Au2Se3O10 in Cmc21, scheme: MBD-FI, parts: layers by HSE06+TS (on r²SCAN+rVV10's structures) → interlayer binding energy at the HSE06+TS level 27.3 meV Å⁻²